First-principles data

Crystal; Space group; Method; Result
Cs3Er5P6S24; #9; HSEsol, of the electrons alone, at long wavelengths; "linear birefringence 0.093; refractive index 2.016"
Ca2BeSi2O7; P-421m; r2SCAN meta-GGA; "modulus of rigidity (G) 67 GPa; Young's modulus E 168 GPa"